formula	case	functional	remark	ΔE of ligand uptake [eV]
bare amorphous Al2O3	reaction Al(CF3COO)* + CF3COOH(g) → Al(CF3COO)2* + H* (on O) at a top Al atom (originally bonded to 3 O), 1.11 nm² cell	ωB97M-V//r2SCAN+rVV10	not checked against measurements; one patch of a glass that a learned potential made	-3.12
defective α-AlF3(01-12) surface with one AlF3 added as an ad-unit	reaction Al(NH3)* + NH3(g) → Al(NH3)2* at the added Al atom (originally bonded to 5 F), simulation cell with a 1.92 nm² cross-section parallel to the surface	rev-vdW-DF2//r2SCAN+rVV10	not checked against measurements; a state may be metastable	-1.75
surface-chlorinated monoclinic HfO2(-111) (Cl coverage: 9.2 atoms/nm²)	reaction Hf* + Cl* + H2(g) → HfH* + HCl(g) at a top Hf atom (originally bonded to 4 O and 3 Cl), simulation cell with a 1.31 nm² cross-section parallel to the surface	rev-vdW-DF2//r2SCAN+rVV10	not checked against measurements; includes the strain of a crowded layer; may include a rearrangement of the surface	0.64
fluorinated β-Ga2O3 (010) surface with an F coverage of 11.6 nm⁻²	reaction Ga(OCH3)* + F* + Si(CH3)3(OCH3)(g) → Ga(OCH3)2* + SiF(CH3)3(g) at a top Ga atom (originally bonded to 3 F and 2 O), simulation cell with a 1.37 nm² cross-section parallel to the surface	ωB97M-V//r2SCAN+rVV10	not checked against measurements; the surface is metastable, as it has a lower form	-0.63
HfF4 (100) surface	reaction Hf(SCH3)* + F* + CH3SH(g) → Hf(SCH3)2* + HF(g) at a top Hf atom (originally bonded to 6 F), simulation cell with a 1.52 nm² cross-section parallel to the surface	RPBE//r2SCAN+rVV10	not checked against measurements; a state may be metastable	1.12
clean In2O3(111), bixbyite (D5_3) structure	reaction In(hfac)2* + Hhfac(g) → In(hfac)3* + H* (on O) at a top In atom (originally bonded to 5 O), simulation cell with a 1.78 nm² cross-section parallel to the surface	r2SCAN+rVV10	not checked against measurements; a state may be metastable; crowded by its periodic images	-1.44
β-ZrF4(100) with one additional formula unit of ZrF4	reaction Zr(acac)* + F* + Hacac(g) → Zr(acac)2* + HF(g) at the added Zr atom (originally bonded to 6 F), simulation cell with a 1.54 nm² cross-section parallel to the surface	ωB97M-V//r2SCAN+rVV10	not checked against measurements	-0.62